Simulation summary

| formula | symmetry | system | method | calculated bandgap [eV] | measured |
|---|---|---|---|---|---|
| half-Heusler LiGaSn | F-43m | - | HSE06 hybrid DFT | 0.00 | - |
| Ca3AlSb3 | Pnma | - | HSE06 hybrid DFT | 0.77 | band gap = 0.65 eV |
| rhombohedral dibismuth tritelluride | - | start: HSE06 | GW (G0W0 from HSE06) | 0.93 | band gap = 0.15 eV (tellurobismuthite) |
| KBPO4F | Cc | - | HSE06 hybrid DFT | 8.23 | - |